r²SCAN predicts that YScPd4Zn2 [R-3m] has a volume-normalized absorption cross section of a small nanosphere in water (400–700 nm) of 27 μm²/μm³ and a volume-normalized absorption cross section of a small nanosphere in water (700–1350 nm) of 5.1 μm²/μm³.
r²SCAN predicts that CaRhAs [P-62m, hexagonal] has a volume-normalized absorption cross section of a small nanosphere in water (400–700 nm) of 23 μm²/μm³ and a volume-normalized absorption cross section of a small nanosphere in water (700–1350 nm) of 6.2 μm²/μm³.
r²SCAN gives PdCuAl2 [Fm-3m, cubic] a volume-normalized absorption cross section of a small nanosphere in water (400–700 nm) of 15 μm²/μm³ and a volume-normalized absorption cross section of a small nanosphere in water (700–1350 nm) of 8.5 μm²/μm³.
r²SCAN predicts that Ba2Zn2Al [C2/m, monoclinic] has a volume-normalized absorption cross section of a small nanosphere in water (400–700 nm) of 23 μm²/μm³ and a volume-normalized absorption cross section of a small nanosphere in water (700–1350 nm) of 7.8 μm²/μm³.